Calculations on wurtzite ZnO with 8.33% Cd on the cation sublattice ((0001) film, in-plane biaxial strain +2%, a single quasi-random Zn44Cd4O48 configuration) with r2SCAN+rVV10 (remark: not checked against measurements) yield a k_t² of 15.5 %.
Calculations on CH3CHI adsorbed on Ru(0001) with a precoverage of 2.9 PF3 nm⁻² (slab area 1.02 × 10⁻¹⁴ cm² per cell) with rev-vdW-DF2 (remark: an adsorbed state may be short-lived) yield a Bader net charge Q_ads of 0.22 e, a ΔΦ_ads of -0.63 eV and a highest unscaled harmonic adsorbate frequency ω_max of 3104 1/cm.